First-principles data

Calculations on the point defect Tiᵢ in AlN (charge state +2, 2 unpaired electrons, free-carrier scattering neglected, defect concentration 1 × 10²⁰ cm⁻³) with HSE06 (partly with r2SCAN force constants) + T-matrix and Boltzmann transport (remark: the same calculation in r2SCAN missed its lab check on dopants that give free carriers; the defect's scattering is probably a little low; leaves out scattering by the defect's spin or reorientation) yield an average phonon-defect scattering rate at 2 THz due to force-constant changes only of 0.43 ns⁻¹, an average phonon-defect scattering rate at 3 THz due to force-constant changes only of 3.2 ns⁻¹, an average phonon-defect scattering rate at 4 THz due to force-constant changes only of 22 ns⁻¹, an average phonon-defect scattering rate at 6 THz due to force-constant changes only of 83 ns⁻¹, an average phonon-defect scattering rate at 8 THz due to force-constant changes only of 150 ns⁻¹ and an average phonon-defect scattering rate at 12 THz due to force-constant changes only of 210 ns⁻¹.
Calculations on the point defect Cᵢ in beta-Ga₂O₃ (C2/m, No. 12) (defects of charge +4 at 1 × 10²⁰ cm⁻³, no scattering by free electrons or holes) with HSE06 (partly with r2SCAN force constants) + T-matrix and Boltzmann transport (remark: the same calculation in r2SCAN missed its lab check on dopants that give free carriers; the defect's scattering is probably a little low; the longest shear waves are probably too slow; rough, as a distortion around the defect is nearly unstable) yield an average phonon-defect scattering rate at 1 THz due to force-constant changes only of 290 ns⁻¹.
With PBEsol (partly with r2SCAN force constants) + T-matrix and Boltzmann transport, we obtain for a vanadium substitutional on aluminum in corundum (Al₂O₃) (1×10^20 uncharged defects per cm³, each with 2 unpaired electrons) (remark: the same calculation in r2SCAN missed its lab check; leaves out scattering by the defect's spin or reorientation; sensitive to a small gap between the defect's levels) an average phonon-defect scattering rate at 2 THz due to force-constant changes only of 0.14 ns⁻¹, an average phonon-defect scattering rate at 3 THz due to force-constant changes only of 0.71 ns⁻¹, an average phonon-defect scattering rate at 4 THz due to force-constant changes only of 2.4 ns⁻¹, an average phonon-defect scattering rate at 6 THz due to force-constant changes only of 16 ns⁻¹, an average phonon-defect scattering rate at 8 THz due to force-constant changes only of 27 ns⁻¹ and an average phonon-defect scattering rate at 12 THz due to force-constant changes only of 54 ns⁻¹.
Calculations on the point defect Er_Zn in ZnInGaO₄ (R3m, No. 160) (ordered approximant, net defect charge +1 e, 1×10²⁶ defects/m³, e-ph scattering omitted) with HSE06 (partly with r2SCAN force constants) + T-matrix and Boltzmann transport (remark: the same calculation in r2SCAN missed its lab check on dopants that give free carriers; the defect's scattering is probably a little low; the real, disordered material conducts heat much less well) yield an average phonon-defect scattering rate at 0.5 THz due to force-constant changes only of 0.029 ns⁻¹, an average phonon-defect scattering rate at 1 THz due to force-constant changes only of 0.43 ns⁻¹ and an average phonon-defect scattering rate at 1.5 THz due to force-constant changes only of 3.3 ns⁻¹.
Calculations on the point defect Fe_Zr in baddeleyite (ZrO₂) (charge state -1, 5 unpaired electrons, free-carrier scattering neglected, defect concentration 1 × 10²⁰ cm⁻³) with HSE06 (partly with r2SCAN force constants) + T-matrix and Boltzmann transport (remark: the same calculation in r2SCAN missed its lab check on dopants that give free carriers; the defect's scattering is probably a little low; leaves out scattering by the defect's spin or reorientation; the host's anharmonic force constants fit less well than usual) yield an average phonon-defect scattering rate at 1.5 THz due to force-constant changes only of 4.4 ns⁻¹, an average phonon-defect scattering rate at 2 THz due to force-constant changes only of 32 ns⁻¹, an average phonon-defect scattering rate at 3 THz due to force-constant changes only of 76 ns⁻¹, an average phonon-defect scattering rate at 4 THz due to force-constant changes only of 85 ns⁻¹, an average phonon-defect scattering rate at 6 THz due to force-constant changes only of 74 ns⁻¹ and an average phonon-defect scattering rate at 8 THz due to force-constant changes only of 93 ns⁻¹.
Calculations on Na on C's site in 4H-SiC (P63mc) (4H polytype, hexagonal (h) C site, charge +2, 1 unpaired electron, Na relaxed off the site, like an interstitial beside a vacancy, no free-carrier scattering, 1e20 defects/cm³) with HSE06 (partly with r2SCAN force constants) + T-matrix and Boltzmann transport (remark: the same calculation in r2SCAN missed its lab check on dopants that give free carriers; the defect's scattering is probably a little low; leaves out scattering by the defect's spin or reorientation; from a small supercell, whose images affect the defect strongly; rough, as a distortion around the defect is nearly unstable) yield an average phonon-defect scattering rate at 2 THz due to force-constant changes only of 3.2 ns⁻¹, an average phonon-defect scattering rate at 3 THz due to force-constant changes only of 350 ns⁻¹, an average phonon-defect scattering rate at 4 THz due to force-constant changes only of 49 ns⁻¹, an average phonon-defect scattering rate at 6 THz due to force-constant changes only of 130 ns⁻¹, an average phonon-defect scattering rate at 8 THz due to force-constant changes only of 130 ns⁻¹ and an average phonon-defect scattering rate at 12 THz due to force-constant changes only of 140 ns⁻¹.
Calculations on the point defect B_O in MgO (1×10^20 uncharged defects per cm³, each with 3 unpaired electrons) with PBEsol (partly with r2SCAN force constants) + T-matrix and Boltzmann transport (remark: the same calculation in r2SCAN missed its lab check; leaves out scattering by the defect's spin or reorientation) yield an average phonon-defect scattering rate at 2 THz due to force-constant changes only of 0.085 ns⁻¹, an average phonon-defect scattering rate at 3 THz due to force-constant changes only of 0.52 ns⁻¹, an average phonon-defect scattering rate at 4 THz due to force-constant changes only of 2.1 ns⁻¹, an average phonon-defect scattering rate at 6 THz due to force-constant changes only of 21 ns⁻¹, an average phonon-defect scattering rate at 8 THz due to force-constant changes only of 130 ns⁻¹ and an average phonon-defect scattering rate at 12 THz due to force-constant changes only of 140 ns⁻¹.
With HSE06 (partly with r2SCAN force constants) + T-matrix and Boltzmann transport, we obtain for the point defect Bi_C in C (Fd3̄m, No. 227) (charge-neutral paramagnetic centers with 1 unpaired electron, N_def = 1×10^20 cm^-3) (remark: the same calculation in r2SCAN missed its lab check; leaves out scattering by the defect's spin or reorientation; from a small supercell, whose images affect the defect strongly) an average phonon-defect scattering rate at 4 THz due to force-constant changes only of 1.9 ns⁻¹, an average phonon-defect scattering rate at 6 THz due to force-constant changes only of 15 ns⁻¹, an average phonon-defect scattering rate at 8 THz due to force-constant changes only of 160 ns⁻¹, an average phonon-defect scattering rate at 12 THz due to force-constant changes only of 250 ns⁻¹, an average phonon-defect scattering rate at 16 THz due to force-constant changes only of 140 ns⁻¹ and an average phonon-defect scattering rate at 24 THz due to force-constant changes only of 120 ns⁻¹.
Calculations on Ta on In's site in wurtzite InN (P63mc) (charge +2, no free-carrier scattering, 1e20 defects/cm³) with HSE06 (partly with r2SCAN force constants) + T-matrix and Boltzmann transport (remark: the same calculation in r2SCAN missed its lab check on dopants that give free carriers; the defect's scattering is probably a little low; from a small supercell, whose images affect the defect strongly) yield an average phonon-defect scattering rate at 0.5 THz due to force-constant changes only of 0.0061 ns⁻¹, an average phonon-defect scattering rate at 1 THz due to force-constant changes only of 0.11 ns⁻¹, an average phonon-defect scattering rate at 1.5 THz due to force-constant changes only of 0.73 ns⁻¹, an average phonon-defect scattering rate at 2 THz due to force-constant changes only of 2.9 ns⁻¹, an average phonon-defect scattering rate at 3 THz due to force-constant changes only of 26 ns⁻¹ and an average phonon-defect scattering rate at 4 THz due to force-constant changes only of 46 ns⁻¹.
With PBEsol (partly with r2SCAN force constants) + T-matrix and Boltzmann transport, we obtain for the point defect Cd_Si in beta-Si₃N₄ (defects of charge -2 at 1 × 10²⁰ cm⁻³, no scattering by free electrons or holes) (remark: the same calculation in r2SCAN missed its lab check on dopants that give free carriers; the defect's scattering is probably a little low; this method makes the pure crystal's conductivity far too high) an average phonon-defect scattering rate at 2 THz due to force-constant changes only of 4.2 ns⁻¹, an average phonon-defect scattering rate at 3 THz due to force-constant changes only of 50 ns⁻¹, an average phonon-defect scattering rate at 4 THz due to force-constant changes only of 180 ns⁻¹, an average phonon-defect scattering rate at 6 THz due to force-constant changes only of 260 ns⁻¹, an average phonon-defect scattering rate at 8 THz due to force-constant changes only of 190 ns⁻¹ and an average phonon-defect scattering rate at 12 THz due to force-constant changes only of 140 ns⁻¹.
With HSE06 (partly with r2SCAN force constants) + T-matrix and Boltzmann transport, we obtain for the point defect Nᵢ in zinc-blende BP (F4̄3m, No. 216) (defects of charge -1 at 1 × 10²⁰ cm⁻³, no scattering by free electrons or holes) (remark: the same calculation in r2SCAN missed its lab check on dopants that give free carriers; from a small supercell, whose images affect the defect strongly; rough, as an atom is too loosely held to be harmonic) an average phonon-defect scattering rate at 1.5 THz due to force-constant changes only of 0.026 ns⁻¹, an average phonon-defect scattering rate at 2 THz due to force-constant changes only of 0.10 ns⁻¹, an average phonon-defect scattering rate at 3 THz due to force-constant changes only of 1.4 ns⁻¹, an average phonon-defect scattering rate at 4 THz due to force-constant changes only of 120 ns⁻¹, an average phonon-defect scattering rate at 6 THz due to force-constant changes only of 32 ns⁻¹ and an average phonon-defect scattering rate at 8 THz due to force-constant changes only of 76 ns⁻¹.
With HSE06 (partly with r2SCAN force constants) + T-matrix and Boltzmann transport, we obtain for the point defect Crᵢ in GaAs (charge state +1, 5 unpaired electrons, free-carrier scattering neglected, defect concentration 1 × 10²⁰ cm⁻³) (remark: the same calculation in r2SCAN missed its lab check on dopants that give free carriers; the defect's scattering is probably a little low; leaves out scattering by the defect's spin or reorientation) an average phonon-defect scattering rate at 0.5 THz due to force-constant changes only of 0.013 ns⁻¹, an average phonon-defect scattering rate at 1 THz due to force-constant changes only of 0.26 ns⁻¹, an average phonon-defect scattering rate at 1.5 THz due to force-constant changes only of 2.2 ns⁻¹, an average phonon-defect scattering rate at 2 THz due to force-constant changes only of 26 ns⁻¹, an average phonon-defect scattering rate at 3 THz due to force-constant changes only of 27 ns⁻¹ and an average phonon-defect scattering rate at 4 THz due to force-constant changes only of 19 ns⁻¹.
With PBEsol (partly with r2SCAN force constants) + T-matrix and Boltzmann transport, we obtain for Mn on Si's site in diamond cubic Si (Fd-3m) (charge +1, 2 unpaired electrons, no free-carrier scattering, 1e20 defects/cm³) (remark: the same calculation in r2SCAN missed its lab check on dopants that give free carriers; leaves out scattering by the defect's spin or reorientation; from a small supercell, whose images affect the defect strongly; sensitive to a small gap between the defect's levels) an average phonon-defect scattering rate at 1 THz due to force-constant changes only of 0.34 ns⁻¹, an average phonon-defect scattering rate at 1.5 THz due to force-constant changes only of 1.9 ns⁻¹, an average phonon-defect scattering rate at 2 THz due to force-constant changes only of 7.4 ns⁻¹, an average phonon-defect scattering rate at 3 THz due to force-constant changes only of 180 ns⁻¹, an average phonon-defect scattering rate at 4 THz due to force-constant changes only of 110 ns⁻¹ and an average phonon-defect scattering rate at 6 THz due to force-constant changes only of 100 ns⁻¹.
With r2SCAN + T-matrix and Boltzmann transport, we obtain for the point defect S_Sb in AlSb (defects of charge +1 at 1 × 10²⁰ cm⁻³, no scattering by free electrons or holes) (remark: this method missed its lab check on dopants that give free carriers; the defect's scattering is probably a little low) an average phonon-defect scattering rate at 0.5 THz due to force-constant changes only of 0.0031 ns⁻¹, an average phonon-defect scattering rate at 1 THz due to force-constant changes only of 0.086 ns⁻¹, an average phonon-defect scattering rate at 1.5 THz due to force-constant changes only of 1.5 ns⁻¹, an average phonon-defect scattering rate at 2 THz due to force-constant changes only of 15 ns⁻¹ and an average phonon-defect scattering rate at 3 THz due to force-constant changes only of 44 ns⁻¹.
Calculations on the point defect Au_In in InAs (1×10^20 uncharged defects per cm³, each with 2 unpaired electrons) with r2SCAN + T-matrix and Boltzmann transport (remark: this method missed its lab check; leaves out scattering by the defect's spin or reorientation; the host's gap nearly or wholly closes in this functional; sensitive to a small gap between the defect's levels) yield an average phonon-defect scattering rate at 0.5 THz due to force-constant changes only of 1.5 ns⁻¹, an average phonon-defect scattering rate at 1 THz due to force-constant changes only of 110 ns⁻¹, an average phonon-defect scattering rate at 1.5 THz due to force-constant changes only of 55 ns⁻¹ and an average phonon-defect scattering rate at 2 THz due to force-constant changes only of 49 ns⁻¹.
With r2SCAN + T-matrix and Boltzmann transport, we obtain for Mn on Hf's site in monoclinic HfO2 (P21/c) (charge -2, 5 unpaired electrons, no free-carrier scattering, 1e20 defects/cm³) (remark: this method missed its lab check on dopants that give free carriers; the defect's scattering is probably a little low; leaves out scattering by the defect's spin or reorientation; the host's anharmonic force constants fit less well than usual) an average phonon-defect scattering rate at 1.5 THz due to force-constant changes only of 3.8 ns⁻¹, an average phonon-defect scattering rate at 2 THz due to force-constant changes only of 21 ns⁻¹, an average phonon-defect scattering rate at 3 THz due to force-constant changes only of 80 ns⁻¹, an average phonon-defect scattering rate at 4 THz due to force-constant changes only of 61 ns⁻¹, an average phonon-defect scattering rate at 6 THz due to force-constant changes only of 82 ns⁻¹ and an average phonon-defect scattering rate at 8 THz due to force-constant changes only of 87 ns⁻¹.
With HSE06 (partly with r2SCAN force constants) + T-matrix and Boltzmann transport, we obtain for Pd on Zn's site in wurtzite ZnO (P63mc) (charge +1, 3 unpaired electrons, no free-carrier scattering, 1e20 defects/cm³) (remark: the same calculation in r2SCAN missed its lab check on dopants that give free carriers; the defect's scattering is probably a little low; leaves out scattering by the defect's spin or reorientation) an average phonon-defect scattering rate at 1.5 THz due to force-constant changes only of 0.69 ns⁻¹, an average phonon-defect scattering rate at 2 THz due to force-constant changes only of 2.6 ns⁻¹, an average phonon-defect scattering rate at 3 THz due to force-constant changes only of 32 ns⁻¹ and an average phonon-defect scattering rate at 4 THz due to force-constant changes only of 25 ns⁻¹.